Computed values

Formula	Space group	System	Theory	Remark	Result
zircon-type ZrSiO₄	-	nitrogen at the oxygen position complexed with lanthanum at the zirconium position, charge 0, spin 1, about Cs symmetry, nucleus: Si with 3 O at 1.58 to 1.60 Å and 1 N at 1.79 Å, 1.79 Å from the atom with the most spin	PBEsol on HSE06 geometries	the ground state is unsure; the isotropic part lacks core polarization	isotropic hyperfine constant a(²⁹Si) 22.9 MHz; ²⁹Si dipolar hyperfine coupling T (A∥ = a_iso + 2T) -0.34 MHz
HfSiO4	I41/amd	F on O's site next to N on O's site, charge +1, spin 1/2, about Cs symmetry, nucleus: Hf with 6 O at 2.03 to 2.23 Å, 1 N at 2.28 Å and 1 F at 2.31 Å, 2.28 Å from the atom with the most spin	HSE	-	Voronoi spin population of the atom -0.011 electrons; integrated p spin density inside the atomic PAW sphere -0.001 electrons; d-orbital spin population in the atom's PAW sphere -0.012 electrons
surface reaction HCOOH(ad) → CHOH(ad) + O(ad) on ethylbenzene-modified Ru(101̄5) (1.8 molecules nm⁻²)	-	1.69 nm² cell, PhEt: ethylbenzene	harmonic transition-state theory on optB88-vdW//rev-vdW-DF2	the same calculation in rev-vdW-DF2 missed its lab check on clean surfaces' barriers; any barrier to entering the layer is left out	log10 of the reactive uptake coefficient at 300 °C, excluding site blocking by the layer -0.2
[Sc(C₆H₅O₇)(OH)(H₂O)₃]⁻ anion in water	-	distorted capped trigonal prismatic, singlet, ligand bound by 1 alcohol OH and 2 carboxyl O, protonated at coordinated alcohol O; ligand, in any protonation state: citrate	ωB97M-V/SMD//B3LYP-D4 with no outer waters	-	highest occupied molecular orbital (HOMO) energy -9.684 eV; E(LUMO) (may correspond to a diffuse state) 0.590 eV; Gibbs energy of solvation in a continuum solvent -422.0 kJ mol⁻¹; dipole moment relative to the centre of mass 20.53 D
gas-phase dissociative ionization e⁻ + Ru(CO)4(py) → Ru(CO)3(py)⁺ + CO + 2 e⁻	-	py: pyridine	PBE0-D3(BJ)//ωB97X-D3(BJ)	not checked against measurements	thermochemical onset at 0 K 7.68 eV
a Si vacancy near the interface of SiO2 on the polar faces of 4H-SiC (model 3)	-	5.8 Å into the 4H-SiC from interface 1, the Si face, (0001), of 4H-SiC against SiO2, at a site bonded to 4 C	HSE	one site in one model; shallow levels aren't counted; the defect moves or rebonds away from this site; includes a wider rearrangement of the stack	thermodynamically stable charge state with E_F at the 4H-SiC valence band maximum 2 e; stable charge q for a Fermi energy at the 4H-SiC conduction-band edge -3 e
gas-phase dissociative electron attachment e⁻ + CrO2(NEtMe)2 → CrO2(NEtMe) + NEtMe⁻	-	-	B2GP-PLYP-D3(BJ)//ωB97X-D3(BJ)	not checked against measurements; the double hybrid and the other functionals disagree; spin-contaminated	thermochemical onset at 0 K 3.87 eV
Si	Fd3̄m, No. 227	Ta dopant replacing Si at the Frank partial bounding an intrinsic stacking fault, Burgers vector 1/3⟨111⟩, line along ⟨110⟩, fault plane (111), core structure: 5/7 ring, with every atom fourfold, one defect per 15.4 Å of line	r²SCAN	-	shortest interatomic distance from Ta in the bulk crystal (charge state 0) 2.50 Å; Löwdin charge of Ta in the bulk, charge state 0 0.65 e; Hirshfeld moment on the Ta atom in the bulk crystal (q = 0) 0.65 μ_B; relaxation volume Ω_rel in the bulk for charge state 0 9.9 Å3
amorphous In-Ga oxide (In:Ga = 3:1)	-	O atom (bonded to 3 In and 1 Ga; to 2 In and 1 Ga without the defect; 2.52 Å from the defect) at interstitial H (charge -1; as H on metal; nearest metals In at 1.9 Å, In at 2.0 Å, Ga at 2.7 Å, In at 3.2 Å and In at 3.2 Å)	HSE06 on r2SCAN geometries	such values missed their lab check; a learned potential made the glass; usually not the lowest form at this charge; includes a lasting rearrangement of the glass	¹⁷O quadrupolar coupling constant C_Q -1.44 MHz
reaction Hf(N(CH3)2)4(g) + 1/3 Si3H8(g) → HfSi(s) + 4 CH3NCH2(g) + 10/3 H2(g)	-	-	rev-vdW-DF2	this method missed its lab check, putting depositions too far uphill	electronic reaction energy ΔE_r 4.82 eV; free energy change of the reaction at 200 °C, 1 bar of each gas 0.34 eV; free energy change of the reaction at 300 °C, 1 bar of each gas -0.44 eV; free energy change of the reaction at 400 °C, 1 bar of each gas -1.23 eV
ZnO	-	phosphorus at the oxygen position, net spin moment: 0 μB for charge +1, 1 μB for charge 0	HISS + one-dimensional multiphonon theory with HSE06 coupling	one charge is never the lowest (negative U); a lower electronic state was found; one vibration describes it poorly; other routes probably dominate; such values missed their lab check badly, and real capture can be far faster	electron trapping cross-section at 300 K, direct multiphonon mechanism, trap charge +1 before capture 7.3e-22 cm²
hexagonal La₂O₃	-	nitrogen at the oxygen position complexed with hafnium at the lanthanum position, net charge -2, at the O lattice position having 4 La atoms 2.37 to 2.45 Å away	r²SCAN	such values missed their lab check, which had only other elements	La 3d initial-state CLS (binding-energy scale, perfect-crystal reference) of one atom at a distance of 3.0 Å from the defect centre -0.20 eV; mean initial-state La 3d binding energy shift of 2 atoms at 3.2 Å from the defect centre, relative to the pristine crystal -0.36 eV; La 3d initial-state CLS (binding-energy scale, perfect-crystal reference) of one atom at a distance of 3.6 Å from the defect centre -0.09 eV; La 3d initial-state CLS (binding-energy scale, perfect-crystal reference) of one atom at a distance of 4.0 Å from the defect centre -0.24 eV; mean initial-state La 3d binding energy shift of 2 atoms at 5.1 Å from the defect centre, relative to the pristine crystal -0.39 eV; mean initial-state La 3d binding energy shift of 2 atoms at 5.4 Å from the defect centre, relative to the pristine crystal -0.42 eV
alpha-quartz SiO2	P3221	Al on Si's site next to interstitial F, in its lowest form at each charge	HSEsol	the supercell may bias an open shell's anisotropy; not checked against measurements	dE_f/dε_∥ ((001) biaxial strain, tension positive, charge state -1, E_F = E_VBM) -152 meV/%; lowest slope of formation energy vs. tensile strain among defect orientations, uniaxial stress along [100], charge -1, Fermi level at the valence band maximum -75 meV/%; max. dE_f/dε over orientations (uniaxial stress ∥ [100], tensile ε > 0, q = -1, E_F = E_VBM) -57 meV/%
CHCHCCHCHCHC* dissociation to CHCCHCHCHC* and CH* on the mixed Ni/Si termination of NiSi(010) (b < a < c setting)	-	-	RPBE//rev-vdW-DF2	the surface itself rearranges; the barrier may be too low, as DFT didn't follow the whole path	reaction barrier measured from the adsorbed reactant 1.17 eV
polar orthorhombic (Pca21) Hf0.5Zr0.5O2 with Sc on 12.5% of the cation sites and compensating vacancies on 3.12% of the O sites	-	(001) film at 0% biaxial strain, one quasi-random Hf14Zr14Sc4O62 cell, uniform polarization reversal through the tetragonal structure	DFT-LDA	the same calculation in r2SCAN+rVV10 missed its lab check; real films switch at far lower fields	intrinsic E_c from the steepest slope of the path (forward) 5.4 MV/cm; backward-switching intrinsic E_c, from the steepest gradient of the energy–polarization path 3.6 MV/cm
Si₀.₅Ge₀.₅(100) surface with OH bound to the Si atom and H to the Ge atom of each dimer, on alternating sides of the row	-	surface O atom (bonded to Si, and to Si of the adsorbate; level with the adsorbate-free surface's top heavy atom) beside the adsorbed product of the step O-H* + SiH3(NiPr2) → O-SiH3* + HNiPr2, coverage 0.82 × 10¹⁴ cm⁻²	r2SCAN+rVV10	one random arrangement of the alloy; the product may have lower forms	oxygen–silicon bond length 1.65 Å; distance from surface O to the bonded Si atom of the adsorbate 1.64 Å
In-Ga-Zn oxide (amorphous, 3:1:1 metal atomic ratio)	-	O atom (bonded to 1 In, 1 Ga and 1 Zn; 2.36 Å from the defect) at an O vacancy (charge +2; the missing O was bonded to 2 In and 1 Ga; nearest metals Ga at 2.1 Å, In at 2.2 Å, In at 2.3 Å, In at 3.2 Å and Zn at 3.3 Å)	LAK on r2SCAN geometries	such values missed their lab check; a learned potential made the glass; includes a lasting rearrangement of the glass	¹⁷O quadrupolar coupling constant C_Q 5.14 MHz
In-Ga-Zn oxide (amorphous, 1:3:6 metal atomic ratio)	-	In atom (neighbours O at 2.10, 2.20, 2.25 and 2.27 Å; H at 1.78 Å; nearest metal Zn at 2.95 Å; 1.78 Å from the defect) at an O vacancy holding one H (charge -1; as H on metal; the missing O was bonded to 1 In, 1 Ga and 2 Zn; nearest metals Zn at 1.5 Å, Ga at 1.7 Å, Zn at 2.0 Å, In at 2.6 Å and Ga at 3.5 Å)	LAK ΔSCF on r2SCAN geometries	not checked against measurements; a learned potential made the glass; metals trap two of the electrons, and in HSE06 such forms are almost never as stable as charge +1; without the cell's charged background, about 0.2 eV higher per unit of positive charge	In 3d binding energy relative to the average for indium in the defect-free film -0.17 eV
gaseous CHClBr	-	name: bromochloromethyl radical	binary-encounter-Bethe (BEB) theory on G0W0 levels//ωB97X-D3(BJ)	not checked against measurements	Maxwellian-averaged ionization rate coefficient at an electron temperature of 2 eV 3.1e-16 m³/s; Maxwellian-averaged ionization rate coefficient at an electron temperature of 3 eV 2.4e-15 m³/s; Maxwellian-averaged ionization rate coefficient at an electron temperature of 5 eV 1.5e-14 m³/s; Maxwellian-averaged ionization rate coefficient at an electron temperature of 10 eV 7.5e-14 m³/s
HfSi₂	Cmcm, No. 63	decohesion between adjacent (100) planes, C49-type (c < a < b setting), cleavage splitting one atomic layer between both surfaces, terminations of 1 Hf + 1 Si and 1 Hf + 3 Si per surface cell	r²SCAN	not checked against measurements; r2SCAN probably overstates the clean faces' magnetism; this cut was chosen for its relaxed work, and a flat one may break fewer bonds	unrelaxed work of separation (both surfaces combined) 4.42 J/m^2; peak tensile stress in unrelaxed cleavage 26.9 GPa; critical opening δ_c at peak cohesive stress 0.6 Å; rigid separation energy per cut bond 0.73 eV
Si₅₂N₅₆H₁₆ supercell representing Si-rich amorphous SiN:H with 13 at% H	-	reaction Si-Si + HCl → Si-Cl + H-Si of one molecule with one Si-Si bond, representative site, bond length 2.44 Å, first shell of attacked Si: 3 N + 1 Si, first shell of leaving Si: 3 N + 1 Si at 90°, 114°, 119° to the bond	transition-state theory on r2SCAN+rVV10	not checked against measurements; the glass is a bond-switching model; may be several orders of magnitude too high; no tunnelling or back reaction	log₁₀ of the elementary-step rate constant in s⁻¹ once the molecule has reached the bond, at 25 °C 12.4; log10(r/s⁻¹) for the per-bond rate r at 25 °C and an equilibrium gas pressure of 1 bar -61.9
W₅Si₃	I4/mcm, No. 140	W₅Si₃-type, (110)[11̄1] shear, other stress components relaxed	r²SCAN	-	deformation energy (1.4% strain in shear) 1.3 meV atom⁻¹; deformation energy (3.5% strain in shear) 7.8 meV atom⁻¹; deformation energy (7% strain in shear) 30.8 meV atom⁻¹; deformation energy (10.5% strain in shear) 67.1 meV atom⁻¹; deformation energy (14% strain in shear) 113.7 meV atom⁻¹; deformation energy (17.5% strain in shear) 166.1 meV atom⁻¹
m-ZrO₂	-	tin at the zirconium position, charge -1, spin 1/2, about C1 symmetry, nucleus: Sn with 6 O at 2.07 to 2.37 Å, part of the defect and with the most spin	HSE	this charge is never the stable one; the isotropic part lacks core polarization	A(¹¹⁹Sn) principal value (smallest in magnitude) -24830 MHz; principal ¹¹⁹Sn hyperfine coupling constant of intermediate magnitude -24839 MHz; largest-magnitude principal value of the ¹¹⁹Sn hyperfine tensor -25031 MHz
Ni-site Sb in amorphous Ni₅₀Ta₅₀	-	mean value over the sites sampled	PBEsol on r2SCAN geometries	the same calculation in r2SCAN missed its lab check; a learned potential made the glass; some hops end in hardly any well; only 2 sites gave a value; sites were chosen for an easy hop of the host's atom	excess activation energy of vacancy-mediated hopping over Ni's own (hop barrier difference less vacancy binding) -0.53 eV
GaAs	F4̄3m, No. 216	Si on the Ga sublattice at the As-terminated core of the Frank partial dislocation of vacancy character, b = 1/3⟨111⟩, line direction ⟨110⟩, stacking fault on (111), lowest-energy core structure found, one defect per 16.0 Å of dislocation line	HSE06 on r2SCAN geometries	not checked against measurements	lowest-formation-energy charge state in the dislocation core, E_F at midgap 1 e; most stable charge state in the bulk with the Fermi level at mid-gap 1 e
AlN	-	titanium at the aluminum position complexed with magnesium at the aluminum position, ground-state structure at each charge state q	DD-r2SCAN	not checked against measurements	V_rel (q = 0) 7.2 Å3; biaxial strain coefficient of the formation energy, (001) plane, tensile strain positive, charge state q = 0 -202 meV/%; strain derivative of the defect formation energy under uniaxial tension along [100], charge state 0 -72 meV/%
amorphous In-Zn oxide (In:Zn = 5:1)	-	In atom (neighbours O at 2.08, 2.23, 2.24, 2.28 and 2.38 Å; H at 1.76 Å; nearest metal In at 3.06 Å; 1.76 Å from the defect) at interstitial H (charge -1; as H on metal; nearest metals In at 1.8 Å, In at 1.9 Å, In at 2.1 Å, Zn at 3.1 Å and In at 3.4 Å)	r²SCAN	not checked against measurements; a learned potential made the glass; the structure isn't a minimum in HSE06; usually not the lowest form at this charge; without the cell's charged background, about 0.2 eV higher per unit of positive charge; with the core hole its sign may differ	initial-state indium 1s core-electron binding energy minus its mean value in the film without defects 0.41 eV; change in the atom's initial-state In 1s binding energy on introducing the defect -0.16 eV
VSi₂	P6₂22, No. 180	interstitial nitrogen, most favorable position, N surrounded by 2 Si and 3 V atoms	r²SCAN	rough, from a coarse k-mesh	relaxation volume 10.6 Å3
reaction Si3H8* → SiH3SiH2* + SiH3* on Si-terminated PtSi(011) (axes b < a < c) precovered with 5.1 F per nm²	-	slab area 1.58 × 10⁻¹⁴ cm² per cell	RPBE//rev-vdW-DF2	not checked against measurements; it may split as it lands	surface reaction energy ΔE, each adsorbate in its own cell 0.01 eV
W-site Zn in amorphous W₆₄B₂₀N₁₆	-	mean value over the sites sampled	r²SCAN	not checked against measurements; a learned potential made the glass; only 1 site gave a value; sites were chosen for an easy hop of the host's atom	binding energy to a neighboring W vacancy (positive = attractive) 0.46 eV; migration energy for exchange with a neighbouring W vacancy 0.17 eV; excess activation energy of vacancy-mediated hopping over W's own (hop barrier difference less vacancy binding) -1.30 eV
polar orthorhombic (Pca21) HfO2 with La on 6.25% of the cation sites and Nb on 6.25% of the cation sites	-	(001) film at -2% biaxial strain, one quasi-random Hf28La2Nb2O64 cell, uniform polarization reversal with the polar and spacer layers swapping roles	r²SCAN	not checked against measurements	polarisation switching barrier 61.8 meV per formula unit; E_reversed − E_initial (dopants fixed in place) -3.0 meV per formula unit; c-axis spontaneous polarization, half the polarization change on switching 56.5 μC/cm2
4H-SiC	P63mc	C on Si's site next to N on C's site, 4H polytype, charge 0, spin 1/2, on the hexagonal site of C and the quasi-cubic site of Si, about Cs symmetry, nucleus: Si with 4 C at 1.88 to 1.94 Å, 3.05 Å from the atom with the most spin, mean of 2 alike	PBEsol on HSE06 geometries	the isotropic part lacks core polarization	isotropic hyperfine constant a(²⁹Si) -20.8 MHz; ²⁹Si dipolar hyperfine coupling T (A∥ = a_iso + 2T) -1.96 MHz